Q: What does r2SCAN+rVV10 give for Ba2Hf2Se5S [P21/m]?
A: The first-stage gravimetric selenium release capacity is 2.5 %.

Task: estimate the DFT (r2SCAN) result for LuAgSe<sub>2</sub> [P2<sub>1</sub>2<sub>1</sub>2<sub>1</sub>].
Answer: first-stage gravimetric selenium release capacity 9.0 %

Q: What does r2SCAN+rVV10 give for BaHfSe<sub>3</sub> [Cmc2<sub>1</sub>]?
A: The first-stage gravimetric selenium release capacity is 10.7 %.

Q: What does r2SCAN+rVV10 give for copper indium phosphorus selenide [P-31c]?
A: The first-stage gravimetric selenium release capacity is 22.1 %.

Q: What does DFT (r2SCAN) give for LiTlZnSe2 [P3m1]?
A: The first-stage gravimetric selenium release capacity is 9.1 %.

Q: What does r2SCAN+rVV10 give for K<sub>3</sub>PaSe<sub>4</sub> [Cmcm]?
A: The first-stage gravimetric selenium release capacity is 5.9 %.

Q: What does r2SCAN+rVV10 give for Al<sub>3</sub>SbSe<sub>4</sub> [P2<sub>1</sub>/m]?
A: The first-stage gravimetric selenium release capacity is 15.2 %.

Task: estimate the r2SCAN+rVV10 result for Bi3InSe6 [R3m].
Answer: first-stage gravimetric selenium release capacity 3.2 %

Task: estimate the r2SCAN+rVV10 result for ordered CsIn<sub>0.5</sub>Ga<sub>0.5</sub>Se<sub>2</sub> [C2/m].
Answer: first-stage gravimetric selenium release capacity 6.2 %

Task: estimate the r2SCAN+rVV10 result for Ba<sub>2</sub>Sb<sub>2</sub>Se<sub>5</sub> [P-3m1].
Answer: first-stage gravimetric selenium release capacity 25.9 %

Q: What does r2SCAN+rVV10 give for Sr<sub>2</sub>HfSe<sub>4</sub> [Pbam]?
A: The first-stage gravimetric selenium release capacity is 11.8 %.

Q: What does DFT (r2SCAN) give for LiSr4AsSe3 [P3m1]?
A: The first-stage gravimetric selenium release capacity is 35.4 %.

Q: What does DFT (r2SCAN) give for CuTaSe2 [P63mc]?
A: The first-stage gravimetric selenium release capacity is 5.6 %.

Q: What does DFT (r2SCAN) give for NaScSe<sub>2</sub> [P2<sub>1</sub>/m]?
A: The first-stage gravimetric selenium release capacity is 17.5 %.